Crystal; Case; Method; Remark; C_Q(¹⁷O) [MHz]
amorphous InGaZnO4 (cooled at 270 K/ps); "O atom (bonded to 2 In and 2 Zn; to 2 In and 1 Zn without the defect; 2.42 Å from the defect) at interstitial H (charge -1; as a hydroxyl; nearest metals Zn at 2.4 Å, Zn at 2.4 Å, In at 2.5 Å, Ga at 2.6 Å and In at 2.6 Å)"; LAK on r2SCAN geometries; "such values missed their lab check; a learned potential made the glass; metals trap two of the electrons, and in HSE06 such forms are almost never as stable as charge +1"; 2.28